First-principles data

[Cu(C5H10NO2S)(H2O)3]⁺(aq), octahedral, doublet, ligand bound by 1 amine N, 1 carboxyl O and 1 thioether S; ligand, in any protonation state: L-methioninate by B3LYP-D4/C-PCM with no outer waters => O–H bond length of the H with the most positive partial charge 0.972 angstrom, zero-point energy 604.1 kJ/mol, copper coordination number (CN) 6
atomic Si adsorbed on Si-terminated NiSi2(111) precovered with 15.6 Si per nm², surface cell area 1.15 nm² by RPBE//rev-vdW-DF2 (remark: the same calculation in rev-vdW-DF2 missed its lab check on clean surfaces; the surface itself rearranges) => formation energy with SiH4(g) and H2(g) as reference states 0.96 eV, ΔΔE_ads vs. clean surface (positive = weaker binding) 0.94 eV
cubic ordered Mg0.125Zn0.875Se in F-43m, B replacing Se (BSe), ordered alloy, 16e Wyckoff site, 4-fold Zn coordination, average bond length 2.47 Å by HSE06 (remark: the host's gap may be too narrow) => (+3/+1) thermodynamic transition level above the valence band edge 0.94 eV, (+3/+1) thermodynamic transition level below the conduction band edge 1.56 eV, (-1/-2) thermodynamic transition level above the valence band edge 1.97 eV, (-1/-2) thermodynamic transition level below the conduction band edge 0.52 eV
gas-phase dissociative ionization e⁻ + SeMe(OtBu) → SeMe⁺ + OtBu + 2 e⁻ by PBE0-D3(BJ)//ωB97X-D3(BJ) (remark: not checked against measurements) => Eth (thermochemical, 0 K) 10.99 eV
zinc blende GaAs in F-43m, F replacing As (FAs), charge state 0, optimized geometry with off-center F, similar to an interstitial-vacancy complex by PBEsol (partly with r2SCAN force constants) + T-matrix (remark: not checked against measurements) => f_res,min from the phonon scattering phase shifts, sharp or broad resonance 1.6 THz
rhombohedral ZnInGaO4 in R3m, oxygen monovacancy (V_O), charge-neutral defect on the oxygen site surrounded by 3 Ga and 1 Zn in an ordered structural model by r2SCAN + T-matrix (remark: not checked against measurements; the real, disordered material conducts heat much less well; a lower structure may have been missed; this charge state may not be the stable one) => f_res,min from the phonon scattering phase shifts, sharp or broad resonance 3.6 THz
ordered Hf0.5Zr0.5O2 in Pc, C–C complex (CO–CO), polar ortho. phase, Hf and Zr (001) planes stacked alternately, O site of coordination number 4, net charge +4, C1 defect symmetry by HSE06 at r2SCAN's lattice (remark: the structure may be metastable in r2SCAN) => d(C–C) at the defect 1.343 angstrom
H3PO4-aided aqueous reaction of water with the SiO2 model cluster Si(OH)3-OSiH3 that breaks the Si–O bond, associative pathway, 3 additional explicit waters, etchant concentration 1 mol/L by r2SCAN-D4/SMD//B3LYP-D4 (remark: this method missed its lab check; the change with temperature is unreliable) => log10 of the pseudo-first-order Eyring rate constant per bond in s⁻¹ at 80 °C and 1 mol/L etchant 0.2, log10 of the pseudo-first-order Eyring rate constant per bond in s⁻¹ at 160 °C and 1 mol/L etchant 0.4
NbAl3 in I4/mmm, Ge migration by the vacancy mechanism, on Al's site, paired with a vacancy of Al by r²SCAN => net atomic charge of Ge from Bader analysis, lowest-energy state -1.36 e, m_Ge, lowest-energy state 0 μB, relaxation volume Ω_rel of the lowest-energy state -4.1 Å3, shortest Ge-Al distance in the lowest-energy state 2.68 angstrom, shortest Ge-Nb distance in the lowest-energy state 2.81 angstrom
the reaction CH3CH2CH3* → CH3CHCH3* + H* on Si/Ti-terminated Ti5Si3(0001) by harmonic transition-state theory on r2SCAN+rVV10//rev-vdW-DF2 (remark: the same calculation in rev-vdW-DF2 missed its lab check on barriers; run without spin, with rev-vdW-DF2's change with spin added; the program warned about an electronic state) => log₁₀ of the forward rate constant kf (s⁻¹) at 200 °C 10.2, log₁₀ of the forward rate constant kf (s⁻¹) at 300 °C 10.5, log₁₀ of the forward rate constant kf (s⁻¹) at 400 °C 10.8, log10 of the reverse rate coefficient in s⁻¹ per surface site at 300 °C, for unit coverages of the reacting species -5.8, log10 of the reactive sticking probability at 300 °C -1.3
reaction Cu(dmap)2* → Cu(dmap)* + dmap* on Al-terminated θ-CuAl2(001) precovered with 16.4 H per nm², 1.83 nm² cell, dmap: 1-dimethylamino-2-propoxide by r2SCAN+rVV10//rev-vdW-DF2 (remark: the same calculation in rev-vdW-DF2 missed its lab check on clean surfaces' barriers; the surface itself rearranges; the layer rearranges into a higher form than its reference, and a lower one may exist; may include a further rebuilding of the surface) => transition-state energy referenced to the vapor-phase reactant -3.81 eV
amorphous phase of In-Ga-Zn-O with 2:3:1 cation stoichiometry, In atom (with a share of the trapped electrons; neighbours O at 2.18, 2.25, 2.25, 2.37 and 2.42 Å; nearest metal Ga at 2.65 Å; 5.7 Å from the defect) at interstitial H (charge -1; as a hydroxyl; nearest metals Ga at 2.3 Å, Ga at 2.4 Å, In at 2.7 Å, In at 2.8 Å and In at 3.0 Å) by HSE06 on r2SCAN geometries (remark: such values missed their lab check, which had only other elements; a learned potential made the glass; metals trap two of the electrons, and in HSE06 such forms are almost never as stable as charge +1; includes a lasting rearrangement of the glass) => ¹¹⁵In NQCC (C_Q) -240 MHz, EFG asymmetry parameter η 0.44